Computed values

TM predicts that the Ag₂CaS₂ (112̄0) surface in P3̄m1, #164 (8.3 Å thick layer) has a valence band maximum below the vacuum level of 4.68 eV. hybrid DFT (HSE06) predicts that the ordered KTe₀.₅Se₁.₅ (001) surface in P2₁/c, #14 (12.5 Å thick layer) has a valence band maximum below the vacuum level of 5.81 eV. r²SCAN+D3(BJ)-ATM predicts that the Bi₂Si₂O₇ (110) surface in C2/m, #12 (5.6 Å thick layer) has a valence band maximum below the vacuum level of 6.50 eV. hybrid DFT (HSE06) predicts that the HgCu₂SiSeTe₃ (010) surface in Cm, #8 (4.3 Å thick layer) (remark: doubtful: the cells may differ in a second way, such as a distortion that only some of them made, so their differences needn't come from the stated change) has a valence band maximum below the vacuum level of 5.68 eV. AM05 predicts that the (0001) surface of YF3 in P-3c1 (3.5 Å film) has a valence band maximum below the vacuum level of 8.17 eV. DFT (r2SCAN) gives the FeSr₂O₃ (001) surface in Immm, #71 (12.4 Å thick layer) a valence band maximum below the vacuum level of 1.36 eV. HSEsol gives the β-lithium alanate (001) surface (13.0 Å thick layer) a valence band maximum below the vacuum level of 7.20 eV. hybrid DFT (HSE06) predicts that the Cu₂CaSi (112̄0) surface in R3̄m, #166 (4.1 Å thick layer) has a valence band maximum below the vacuum level of 3.84 eV.